Crystal, Space group, Functional, Formation energy [eV/atom]
cubic ordered YGa0.5Al0.5, Fm-3m, DFT-r2SCAN, -0.53
orthorhombic UEr2O6, Immm, DFT-r2SCAN, -3.79
rhombohedral TlNa2KCl6, R3, r²SCAN+rVV10, -1.69
monoclinic Sc2AcK3Te6, C2/m, r²SCAN+rVV10, -1.55
hexagonal Al3AgCa2, P63/mmc, DFT-r2SCAN, -0.37
tetragonal NiCoTi4, P4/mmm, DFT-r2SCAN, -0.27
monoclinic C8H14O5, P21, r²SCAN+rVV10, -0.39
monoclinic ordered Ba0.5Ca1.5Au, C2/m, DFT-r2SCAN, -0.56
tetragonal CuRu3Sc4, P4/mmm, DFT-r2SCAN, -0.56
tetragonal Sn4In3MgSr2, P-4m2, DFT-r2SCAN, -0.34
monoclinic In2Pd8V, C2/m, DFT-r2SCAN, -0.38
triclinic Cm6OsBr10, P-1, r²SCAN+rVV10, -1.67
monoclinic Tl3Rb2Br5, C2/m, r²SCAN+rVV10, -1.31
Pt5ZnGa2, Cmmm, DFT-r2SCAN, -0.59
rhombohedral Zn16CoLa2, R3m, DFT-r2SCAN, -0.26
CsBiMgTe3, P21/m, r²SCAN+rVV10, -0.85